Computed values

Task: estimate the r²SCAN result for Ni5TlP (P4/mmm).
Answer: mass density 10.09 g/cm³, mean distance to the closest neighbouring atom 2.333 Å, length of lattice vector a 3.674 Å, length of lattice vector c 6.444 Å and average Tl-site bond length (12 nearest neighbors) 2.658 Å

Q: What does HSE give for Hf$_{5}$Zn$_{3}$ (P4/mmm, #123) (-3% equibiaxial strain in (001))?
A: The calculated VBM–CBM gap is 0.00 eV.

Q: What does HSE12s give for CaAuAs (P$\bar{6}$m2, #187)?
A: The average DOS within approximately ±0.2 eV of the Fermi level is 0.187 states/eV per atom and the mean Fermi speed is 5.623 10⁵ m/s.

Q: What does HSE give for MgSiB$_{4}$ (P6/mmm, #191) (lattice parameters set to MgAlB$_{4}$ values)?
A: The calculated VBM–CBM gap is 0.00 eV.

Task: estimate the TASK result for MoGaO$_{2}$ (R$\bar{3}$m, #166).
Answer: average DOS within approximately ±0.2 eV of the Fermi level 0.288 states/eV per atom and mean Fermi speed 6.720 10⁵ m/s

Task: estimate the PET-OMat-S (machine-learned potential) result for Au2SmGe2 (I4/mmm).
Answer: softest optical mode frequency at q = 0 (negative if unstable) 11.02 cm^-1

Task: estimate the HSE06+D3 result for C4H9PO4Se (Pc).
Answer: V/N 11.3 A^3/atom

Task: estimate the EAM (force field) result for PdAg (Pmmn, #59).
Answer: V/N 15.8 A^3/atom

Q: What does HSE give for Al$_{6}$GaP$_{4}$As$_{3}$ (R3m, #160) (-0.8% equibiaxial strain in (0001))?
A: The length of lattice vector a is 3.899 Å, the length of lattice vector c is 67.64 Å, the mass density is 3.247 g/cm³, the mean distance to the closest neighbouring atom is 2.384 Å, the shortest center-to-vertex distance in the As coordination polyhedron is 2.413 Å and the longest As–neighbour distance in the first coordination sphere is 2.454 Å.

Q: What does SOGGA give for Y3FeAl5 (P-62m) (remark: not the ground state)?
A: The ΔE$_{f}$ is -0.42 eV per atom.

Q: What does PET-OMat-S (machine-learned potential) give for BaAu2 (Imma) (on the lattice of BaHg2)?
A: The bulk modulus B is 19 GPa.

Task: estimate the GLLB-SC result for SrCaSnPbTe$_{4}$ (P2/m, #10) ([010] axis strained uniaxially by +2%).
Answer: direction-averaged hole mass m$_{h}$ (harmonic mean) 0.375 mₑ

Q: What does optB88-vdW give for COTe (R3m, #160) ([11$\bar{2}$0] axis strained uniaxially by -1%) (remark: doubtful: the differences between the cells may be largely numerical noise or rounding; without LO-TO splitting)?
A: The top zone-centre optical mode is 1862 cm^-1.

Q: What does HLE17 give for C2Br6Zn (P21/c) (at 2 GPa)?
A: The direction-averaged hole mass m$_{h}$ (harmonic mean) is 1.436 mₑ.

Q: What does rVV10 give for C$_{18}$H$_{12}$F$_{4}$ (P$\bar{1}$, #2) ([010] axis strained uniaxially by -1%) (remark: doubtful)?
A: The CBM effective mass is 1.92 mₑ.

Task: estimate the PET-OMat-S (machine-learned potential) result for BeMg$_{4}$S$_{5}$ (R3m, #160) (remark: without LO-TO splitting).
Answer: top zone-centre optical mode 592 cm^-1

Task: estimate the PET-MAD-S 1.6+D3(BJ) (machine-learned potential) result for Rb$_{3}$KCu$_{2}$P$_{2}$ (Pm, #6) (remark: without LO-TO splitting).
Answer: top zone-centre optical mode 346 cm^-1

Q: What does HSE give for LaAlSe$_{2}$ (Cm, #8) (at 1.5 GPa)?
A: The longest Al–neighbour distance in the first coordination sphere is 2.582 Å and the ΔV/V$_{0}$ is -2.447 %.

Task: estimate the HSE03 result for ScGe$_{2}$BiSe$_{5}$ (R3m, #160).
Answer: calculated smallest valence-to-conduction band gap at the same k-point 0.480 eV

Task: estimate the GGA-PBEsol result for titanium monosilicide (Cmmm, #65) ([001] axis strained uniaxially by +0.5%) (remark: without LO-TO splitting).
Answer: top zone-centre optical mode 361 cm^-1

Q: What does GGA-PBEsol give for PdAl$_{6}$ (P4/mmm, #123)?
A: The average DOS within approximately ±0.2 eV of the Fermi level is 0.413 states/eV per atom.

Task: estimate the vdW-DF-C09 result for PCl$_{2}$ (P$\bar{1}$, #2).
Answer: ΔE$_{f}$ -0.78 eV per atom

Task: estimate the r²SCAN result for Eu$_{3}$SnZnTe$_{5}$ (R3m, #160).
Answer: average DOS within approximately ±0.2 eV of the Fermi level 0.917 states/eV per atom, spin polarisation in the vicinity of the Fermi level 95.74 % and maximum site-projected spin moment 6.934 μB

Q: What does DFT-LDA give for NaBaHfNbO$_{6}$ (F$\bar{4}$3m, #216)?
A: The calculated VBM–CBM gap is 2.37 eV.